With r2SCAN meta-GGA, we obtain for LiPt2Al4 (R-3m) a smallest principal plasma frequency ħω_p of 7.36 eV, a second-highest principal plasma energy divided by the highest of 1, a fraction of incident solar radiation absorbed by a flat surface of 22 %, a visible light transmission (VLT) at 10 nm film thickness of 69 %, a Q_LSP (−ε′/ε″) at 800 nm of 4.47 and a power reflection coefficient at 800 nm of 92 %.